Calculated properties

hexagonal TiMnFe4 (space group P-6m2) / MACE-MPA-0 (machine-learned potential) / formation energy -0.11 eV/atom